{"compound": "amorphous In-Zn oxide (In:Zn = 1:1)", "system": "O atom (bonded to 2 In and 2 Zn; 3.70 Å from the defect) at interstitial H (charge -1; as a hydroxyl; nearest metals Zn at 2.3 Å, In at 2.5 Å, Zn at 2.5 Å, Zn at 2.7 Å and In at 3.0 Å)", "method": "HSE06 on r2SCAN geometries", "remark": "such values missed their lab check; a learned potential made the glass; it may ionize in a larger cell; metals trap two of the electrons, and in HSE06 such forms are almost never as stable as charge +1; includes a lasting rearrangement of the glass", "quadrupole coupling C_Q of ¹⁷O [MHz]": 2.54}
{"compound": "amorphous In-Ga-Zn oxide (In:Ga:Zn = 3:2:1)", "system": "O atom (neighbours Zn at 1.98 Å (which has 4 O), In at 2.09 Å (5 O), In at 2.15 Å (5 O), In at 2.43 Å (5 O); 2.58 Å from the defect) at interstitial H (charge -1; as H on metal; nearest metals Zn at 1.8 Å, In at 1.8 Å, In at 2.7 Å, Zn at 3.3 Å and Zn at 3.3 Å)", "method": "LAK on r2SCAN geometries", "remark": "such values missed their lab check; a learned potential made the glass; usually not the lowest form at this charge", "quadrupole coupling C_Q of ¹⁷O [MHz]": 1.41, "field-gradient asymmetry η": 0.16}
{"compound": "amorphous In-Ga oxide (In:Ga = 1:1)", "system": "O atom (bonded to 3 In and 1 Ga; 3.20 Å from the defect) at an O vacancy holding one H (charge -1; as H on metal; the missing O was bonded to 2 In and 1 Ga; nearest metals Ga at 1.9 Å, In at 2.3 Å, In at 2.5 Å, In at 3.6 Å and Ga at 3.7 Å)", "method": "LAK on r2SCAN geometries", "remark": "such values missed their lab check; a learned potential made the glass; it may ionize in a larger cell; metals trap two of the electrons, and in HSE06 such forms are almost never as stable as charge +1", "quadrupole coupling C_Q of ¹⁷O [MHz]": 1.21}
{"compound": "amorphous oxide of Ga and Zn in the atomic ratio 5:1", "system": "O atom (bonded to 3 Ga; 3.04 Å from the defect) at interstitial H (charge -1; as H on metal; nearest metals Zn at 1.6 Å, Ga at 1.7 Å, Ga at 3.0 Å, Ga at 3.1 Å and Ga at 3.6 Å)", "method": "HSE06 on r2SCAN geometries", "remark": "such values missed their lab check; a learned potential made the glass; usually not the lowest form at this charge", "quadrupole coupling C_Q of ¹⁷O [MHz]": 6.50}